Computed values

MN15 predicts that Cs3ReO5 (Cmcm) has a computed max. energy gap near EF of 5.799 eV and a computed HOMO-LUMO gap of 5.799 eV. r²SCAN predicts that Sr₂CeAu₆Ge₆ (Fmmm, no. 69) has an average DOS within approximately ±0.4 eV of the Fermi level of 0.825 states/eV per atom and an energy relative to the composition-weighted average of CeAu₂Ge₂ and SrAu₂Ge₂ in their I4/mmm forms of 15.65 meV atom⁻¹. r²SCAN+SOC gives a neutral Mo antisite on the Se site (site 2 of 5) in a sheet of NbMo₄SSe₉ (30-atom simulation cell) an average DOS within approximately ±0.4 eV of the Fermi level of 0.105 states/eV per atom. vdW-DF2 gives a neutral vacant O site in Rb₂AsOF₅ (I4mm, no. 107) (36-atom host supercell, chemical potentials taken from the elemental phases) (remark: doubtful: it includes the strain energy of another functional's geometry) an E_f of 0.9 eV.